Computed values

1. Y2Ni9Al in Cmmm: DFT (r2SCAN) Y 4d electron count per atom (filled states) 2.3, yttrium 4d band centre (filled states only, Fermi level at zero) -2.74 eV, Ni 3d electron count per atom (filled states) 8.9, nickel 3d band centre (filled states only, Fermi level at zero) -1.89 eV, Al 3p electron count per atom (filled states) 2.5, aluminum 3p band centre (filled states only, Fermi level at zero) -3.55 eV